First-principles data

gas-phase oxidative addition Ir(EtCp) + SiHCl3 → IrH(SiCl3)(EtCp)
functional: ωB97X-D3(BJ)
remark: an atom bridges the metal and another atom in the product
entropy of reaction at 298 K and 1 bar: -201.5 J/(mol K)
ΣZPE(products) − ΣZPE(reactants): 7.5 kJ mol⁻¹

metathesis reaction ScH2Cl + BH3 → ScH3 + BH2Cl in the gas phase
functional: ωB97X-D3(BJ)
entropy of reaction at 298 K and 1 bar: -0.9 J/(mol K)
ΣZPE(products) − ΣZPE(reactants): -4.9 kJ mol⁻¹

gas-phase ligand scrambling Al(C2H5)2(CH3) + Al(CH3)3 → 2 Al(C2H5)(CH3)2
functional: ωB97X-D3(BJ)
entropy of reaction at 298 K and 1 bar: 14.2 J/(mol K)
ΣZPE(products) − ΣZPE(reactants): 0.2 kJ mol⁻¹

VCl4 + CH3CH(CH3)OH → V(CH3CH(CH3)O)Cl3 + HCl (protonolysis, gas phase)
functional: ωB97X-D3(BJ)
entropy of reaction at 298 K and 1 bar: -17.2 J/(mol K)
ΣZPE(products) − ΣZPE(reactants): -10.7 kJ mol⁻¹

oxidative addition reaction RhCl(CO) + SiHCl3 → RhH(SiCl3)Cl(CO) in the gas phase
functional: ωB97X-D3(BJ)
entropy of reaction at 298 K and 1 bar: -160.3 J/(mol K)
ΣZPE(products) − ΣZPE(reactants): 4.0 kJ mol⁻¹

gas-phase protolysis TaH2Cp2(OH) + H2O → TaHCp2(OH)2 + H2
functional: ωB97X-D3(BJ)
entropy of reaction at 298 K and 1 bar: -31.0 J/(mol K)
ΣZPE(products) − ΣZPE(reactants): -10.2 kJ mol⁻¹

the gas-phase ligand exchange Pt(MeCp)(CH3)3 + SiH2Cl2 → PtH(MeCp)(CH3)2 + SiHCl2CH3
functional: ωB97X-D3(BJ)
entropy of reaction at 298 K and 1 bar: 11.5 J/(mol K)

oxidative addition reaction IrCl(CO)3 + SiH2Cl2 → IrH(SiHCl2)Cl(CO)3 in the gas phase
functional: ωB97X-D3(BJ)
entropy of reaction at 298 K and 1 bar: -173.9 J/(mol K)
ΣZPE(products) − ΣZPE(reactants): 4.4 kJ mol⁻¹